Crystal, Space group, Method, Remark, Energy of mixing from VSn2TaSe8 and VSn2TaTe8 in the P2/m structure [meV/atom]
TaSn₂VTe₅Se₃, "Pm, no. 6", r²SCAN+D3(BJ), doubtful, 31.51